1. process e⁻ + As(SH)3 → As(SH)2 + SH⁻ (dissociative attachment, gas phase): CCSD(T)//ωB97X-D3(BJ) (remark: not checked against measurements) thermodynamic threshold (T = 0 K) 0.18 eV